According to DFT-r2SCAN, the (105) surface of ThCr2Si2-type LaCo2Si2 (I4/mmm) has a surface energy per unit area of 1.5 J/m^2.